Simulation summary

At the HSE06 on r2SCAN geometries level, a Ga atom (bonded to 4 O; 3.24 Å from the defect) at an O vacancy with one H 2.2 Å away (charge -1; as H on metal; the missing O was bonded to 2 Ga and 1 Zn; the metals nearest to the vacant site are Ga at 1.2 Å, Zn at 1.9 Å, Ga at 2.4 Å, Ga at 2.7 Å and Zn at 3.1 Å) in Ga-Zn-O in the amorphous phase (Ga:Zn at. ratio 2:1) (remark: such values missed their lab check; a learned potential made the glass; metals trap two of the electrons; the sign means little, as η is near 1) shows a ⁷¹Ga quadrupolar coupling constant C_Q of -14.4 MHz.
According to r2SCAN with semicore states, a Ga atom (bonded to 5 O at 1.90 to 1.96 Å) (the higher in coupling of 2 such) in amorphous Ga-Zn oxide (Ga:Zn = 5:1) (defect-free, quenched sample 4) (remark: such values missed their lab check; a learned potential made the glass) has a ⁷¹Ga quadrupolar coupling constant C_Q of 21.2 MHz.
At the HSE06 on r2SCAN geometries level, a Ga atom (bonded to 4 O; 3.55 Å from the defect) at an O vacancy (charge 0; the missing O was bonded to 1 In, 2 Ga and 1 Zn; nearest metals Ga at 1.5 Å, Zn at 1.7 Å, Ga at 2.3 Å, In at 2.3 Å and Ga at 3.5 Å) in amorphous In-Ga-Zn-O (In:Ga:Zn = 1:4:1) (remark: such values missed their lab check; a learned potential made the glass) shows a ⁷¹Ga quadrupolar coupling constant C_Q of 13.8 MHz.
At the LAK on r2SCAN geometries level, a Ga atom (bonded to 4 O; 3.99 Å from the defect) at an O vacancy (charge 0; the missing O was bonded to 1 In and 2 Ga; nearest metals Ga at 1.5 Å, In at 2.1 Å, Ga at 2.1 Å, In at 3.0 Å and In at 3.5 Å) in In-Ga-O in the amorphous phase (In:Ga at. ratio 2:1) (remark: such values missed their lab check; a learned potential made the glass) shows a ⁷¹Ga quadrupolar coupling constant C_Q of 23.0 MHz.
According to r2SCAN with semicore states, a Ga atom (bonded to 5 O at 1.88 to 1.98 Å) in In-Ga-O in the amorphous phase (In:Ga at. ratio 1:5) (defect-free, melt-quenched sample 5) (remark: such values missed their lab check; a learned potential made the glass) has a ⁷¹Ga quadrupolar coupling constant C_Q of 24.1 MHz.
At the LAK on r2SCAN geometries level, a Ga atom (bonded to 4 O and 1 H; to 4 O without the defect; 1.78 Å from the defect) at an O vacancy holding one H (charge +1; as H on metal; the missing O was bonded to 1 Ga and 2 Zn; nearest metals Zn at 2.0 Å, Ga at 2.1 Å, Zn at 2.3 Å, Ga at 2.9 Å and Ga at 3.2 Å) in Ga-Zn-O in the amorphous phase (Ga:Zn at. ratio 1:1) (remark: such values missed their lab check; a learned potential made the glass; the sign means little, as η is near 1) shows a ⁷¹Ga quadrupolar coupling constant C_Q of 22.4 MHz.
According to r2SCAN, a Ga atom (bonded to 5 O; 3.28 Å from the defect) at an O vacancy holding two H (charge 0; as two H on metals; the missing O was bonded to 3 Ga; nearest metals Ga at 1.9 Å, Ga at 2.2 Å, Ga at 2.6 Å, Ga at 2.7 Å and Ga at 2.9 Å) in amorphous Ga2O3 (remark: such values missed their lab check; a learned potential made the glass; the sign means little, as η is near 1) has a ⁷¹Ga quadrupolar coupling constant C_Q of -11.9 MHz and an EFG asymmetry parameter η of 0.93.
According to LAK on r2SCAN geometries, a Ga atom (bonded to 4 O; 3.52 Å from the defect) at interstitial H (charge -1; as a hydroxyl; nearest metals Ga at 2.5 Å, In at 2.7 Å, Ga at 3.1 Å, In at 3.2 Å and Ga at 3.2 Å) in amorphous In-Ga oxide (In:Ga = 1:2) (remark: such values missed their lab check; a learned potential made the glass; the structure isn't a minimum in HSE06; metals trap two of the electrons, and in HSE06 such forms are almost never as stable as charge +1; includes a lasting rearrangement of the glass) has a ⁷¹Ga quadrupolar coupling constant C_Q of 21.3 MHz.
According to r2SCAN, a Ga atom (bonded to 4 O; 3.29 Å from the defect) at an O vacancy (charge +2; the missing O was bonded to 1 In, 1 Ga and 1 Zn; nearest metals Ga at 1.9 Å, Zn at 2.0 Å, In at 2.6 Å, Ga at 3.3 Å and Ga at 3.3 Å) in amorphous In-Ga-Zn-O (In:Ga:Zn = 2:1:2) (remark: such values missed their lab check; a learned potential made the glass; includes a lasting rearrangement of the glass) has a ⁷¹Ga quadrupolar coupling constant C_Q of 17.1 MHz and an EFG asymmetry parameter η of 0.47.
According to r2SCAN, a Ga atom (bonded to 4 O; 3.68 Å from the defect) at an O vacancy holding one H (charge -1; as H on metal; the missing O was bonded to 3 In; nearest metals In at 1.8 Å, In at 2.3 Å, In at 2.5 Å, Zn at 2.9 Å and Ga at 3.0 Å) in amorphous In-Ga-Zn oxide (In:Ga:Zn = 2:3:1) (remark: such values missed their lab check; a learned potential made the glass; metals trap two of the electrons, and in HSE06 such forms are almost never as stable as charge +1) has a ⁷¹Ga quadrupolar coupling constant C_Q of -9.7 MHz and an EFG asymmetry parameter η of 0.50.
According to r2SCAN, a Ga atom (bonded to 5 O; 3.06 Å from the defect) at interstitial H (charge -1; as H on metal; nearest metals In at 1.8 Å, Ga at 2.5 Å, Zn at 2.7 Å, In at 3.0 Å and Ga at 3.1 Å) in amorphous In-Ga-Zn-O (In:Ga:Zn = 3:2:1) (remark: such values missed their lab check; a learned potential made the glass; usually not the lowest form at this charge) has a ⁷¹Ga quadrupolar coupling constant C_Q of 26.1 MHz and an EFG asymmetry parameter η of 0.71.
At the HSE06 on r2SCAN geometries level, a Ga atom (with a share of the trapped electrons; neighbours O at 1.89, 1.91 and 1.92 Å; nearest metal Zn at 2.68 Å; 1.46 Å from the defect) at an O vacancy (charge 0; the missing O was bonded to 1 Ga and 2 Zn; nearest metals Ga at 1.5 Å, Zn at 1.5 Å, Zn at 1.8 Å, Ga at 3.1 Å and Zn at 3.2 Å) in Ga-Zn-O in the amorphous phase (Ga:Zn at. ratio 1:5) (remark: such values missed their lab check; a learned potential made the glass) shows a ⁷¹Ga quadrupolar coupling constant C_Q of -16.7 MHz and an EFG asymmetry parameter η of 0.50.
At the r2SCAN level, a Ga atom (bonded to 4 O; 3.73 Å from the defect) (the higher in coupling of 2 such) at an O vacancy with one H 4.8 Å away (charge -1; as H on metal; the missing O was bonded to 1 In and 2 Zn; the metals nearest to the vacant site are In at 1.4 Å, Zn at 2.0 Å, Zn at 2.5 Å, Zn at 3.1 Å and Zn at 3.3 Å) in amorphous In-Ga-Zn-O (In:Ga:Zn = 1:1:2) (remark: such values missed their lab check; a learned potential made the glass; metals trap two of the electrons, and in HSE06 such forms are almost never as stable as charge +1; the sign means little, as η is near 1) shows a ⁷¹Ga quadrupolar coupling constant C_Q of 11.6 MHz and an EFG asymmetry parameter η of 0.97.
According to LAK on r2SCAN geometries, a Ga atom (bonded to 5 O; 2.50 Å from the defect) at interstitial H (charge +1; as a hydroxyl; nearest metals Ga at 2.4 Å, Ga at 2.5 Å, Ga at 2.5 Å, Zn at 2.6 Å and In at 3.1 Å) in amorphous In-Ga-Zn-O (In:Ga:Zn = 1:3:2) (remark: such values missed their lab check; a learned potential made the glass) has a ⁷¹Ga quadrupolar coupling constant C_Q of 26.0 MHz.